DFT results

Calculations on FeO4S (C2/c, No. 15) with DFT (PBEsol) yield an average Fe-site bond length (4 nearest neighbors) of 1.986 Å.

Calculations on Cu4FeS5 (I-4, No. 82) with DFT (r2SCAN) (remark: doubtful) yield an average Fe-site bond length (4 nearest neighbors) of 2.224 Å.